DFT results

Q: What does r²SCAN+rVV10 give for a neutral Sb atom on Ge's site in Ge(001)-(2×1)-Cl surface (A = 1.28 nm² per surface cell) (remark: this method missed its lab check)?
A: The segregation energy from the ninth to the sixth atomic layer, negative if favourable is -0.07 eV and the segregation energy from the ninth atomic layer to the top atomic layer, with that site's Cl gone to the gas as ½ Cl2 (negative if favourable) is 0.09 eV.

Q: What does r²SCAN+rVV10 give for a neutral C atom on Si's site in clean Si(001)-2×1 (2.36 nm² cell) (remark: this method missed its lab check)?
A: The segregation energy from the ninth to the sixth atomic layer, negative if favourable is -0.05 eV.